Calculated properties

1. SiO2 on Si3N4 (model 2), N atom (bonded to 3 Si at 1.68 to 1.82 Å; 2.8 Å from the defect's centre; 6.6 Å into the amorphous Si3N4 from the interface) at an N dangling bond (backed by two Si) (charge -1; 5.1 Å into the amorphous Si3N4 from the interface) in a stack: r²SCAN ΔSCF on HSE06 geometries (remark: atoms' shifts narrowly missed their lab check; one small model of the interface) ΔBE(N 1s) vs. the interior mean of defect-free amorphous Si<sub>3</sub>N<sub>4</sub> -0.82 eV
2. (101) surface of α-cristobalite SiO<sub>2</sub> with a single-silanol density of 4.9 nm⁻², N atom (in C8H18MoN2; bonded to C and Mo; accepting an H bond from O; one of 2 alike) of the adsorbed product of the step O-Mo(NtBu)2(NMe2)* + H → O-Mo(NtBu)2* + HNMe2 (earlier: Mo(NtBu)2(NMe2)2 binds at O-H and loses NMe2 as HNMe2), coverage = 0.61/nm2: r²SCAN ΔSCF on r²SCAN+rVV10 geometries (remark: not checked against measurements; the product may have lower forms) core-level N 1s binding-energy shift (relative to N bonded to C and Mo in gaseous Mo(NtBu)2(NMe2)2) 0.76 eV, initial-state part of the N 1s shift (relative to N bonded to C and Mo in gaseous Mo(NtBu)2(NMe2)2) 1.08 eV, final-state (screening) part of the N 1s shift (relative to N bonded to C and Mo in gaseous Mo(NtBu)2(NMe2)2) -0.32 eV
3. bare Si(100), with buckled dimers (p(2×2)), N atom (in C4H13N2Si; bonded to 2 C and Si, and to Si of the surface) of reacted SiH(NMe2)3 (split into C4H13N2Si (on Si) and C2H6N (on Si)), coverage 0.85 per nm²: PBEsol ΔSCF on r²SCAN+rVV10 geometries (remark: not checked against measurements; other products may be lower) ΔE<sub>B</sub>(N 1s) relative to gas-phase 3DMAS (N bound to 2 C and Si) 1.30 eV
4. Si<sub>3</sub>N<sub>4</sub>/GaN (polar faces), N atom (bonded to 2 Si at 1.64 to 1.66 Å with an angle of 117°; 2.7 Å from the defect's centre; 3.5 Å into the amorphous Si3N4 from the interface at the Ga face (0001) of GaN) at an N vacancy (charge +1; 5.1 Å into the amorphous Si3N4 from the interface at the Ga face (0001) of GaN) in a stack: r²SCAN ΔSCF on HSE06 geometries (remark: atoms' shifts narrowly missed their lab check; one small model of the interface; includes a wider rearrangement of the stack; atoms move off their sites) N 1s core-level shift (CLS) referenced to the same atom in the defect-free cell -1.64 eV